DFT results

amorphous Al2O3 with 7.2 OH per nm², surface Al atom (bonded to 4 O, and to O of the adsorbate; 2.4 Å below the adsorbate-free surface's top heavy atom) beside reacted CO2 (turned into CHO3 (with OH from the slab, on Al)), coverage 0.90 per nm² by PBEsol ΔSCF on r²SCAN+rVV10 geometries (remark: one small patch, and a learned potential made the glass; the surface is metastable, as it has a lower form; its calibration, in a metal, may not carry over; other products may be lower) -> BE(Al 2p3/2) relative to E_vac of the surface prior to adsorption (single-line experimental calibration) 80.00 eV